First-principles data

Al2SiSe (I-42d)
functional: SevenNet-l3i5 (machine-learned potential)
volume per atom: 24 Å³/atom

zircon-type lutetium vanadate (I41/amd)
functional: SCAN+rVV10
median optical transition energy: 7.283 eV

Cd3ZnTe4 (Pmc21)
functional: HSE
a-axis lattice constant: 4.554 angstrom
unit-cell parameter b: 15.82 angstrom
unit cell dimension c: 7.480 angstrom
D_calc: 5.626 g/cm^3
nearest-neighbor distance averaged over all atoms: 2.754 angstrom
shortest interatomic distance: 2.663 angstrom

calcium fluorotitanate (CaTiF6) (C2/m), (100) surface, 12.3 Å thin film
functional: DFT-LDA
ionisation energy: 9.5 eV

Ta3Nb2Fe (Cmmm)
functional: GGA-PBEsol
lowest q = 0 optical phonon frequency ν_opt (minus sign if imaginary): 102.6 cm-1

Pb3SnSSe3(010) (Cm), 8.5 Å thin film
functional: GGA-PBEsol
ionisation energy: 4.5 eV

Pd2Ni(100) (I4/mmm), 5.4 Å thin film
functional: MEAM (force field)
surface formation energy: 1.7 J m-2

Sc4PS4 (I4/m)
functional: GGA-PBEsol
ΔH_f: -1.9 eV/atom

BeHgS2(11-20) (R3m), 7.5 Å thin film
functional: MS-PBEl
remark: doubtful: it includes the strain energy of another functional's geometry
surface formation energy: 0.0 J m-2

TaPd6Cu5 (Cmmm)
functional: optB88-vdW
calculated band gap: 0.0 eV

Cs2SbSnH (P-1), neutral Cu interstitial, 30-atom supercell
functional: DFT-LDA
net μ_spin per cell: 1 μB
largest single-site spin moment (m_max): 0.507 μB

Mg4PdAg2Sn (C2/m)
functional: PET-OMAD-S (machine-learned potential)
volume per atom: 18 Å³/atom